DFT results

crystal, space group, functional, Bader partial charge averaged over La sites [e], Bader partial charge averaged over Sc sites [e]
LaScMg4, F-43m, r²SCAN, 0.80, 0.96